HfZr3C4 [Pm-3m], tungsten incorporated on the hafnium sublattice, 1 out of 4 by DFT-PBEsol → ΔE_sub 1.84 eV
thortveitite-type Mg2As2O7 [C2/m], (110) surface, 10.4 Å film by DFT-r2SCAN → E_vac − E_CBM 3.71 eV
In2BAs3(100) surface [Imm2], 3.9 Å thick film by RPBE → E_vac − E_CBM 3.65 eV
AuIn4 [Ccce] by DFT-PBEsol (remark: doubtful: it includes the strain energy of another functional's geometry) → formation energy per atom -0.09 eV per atom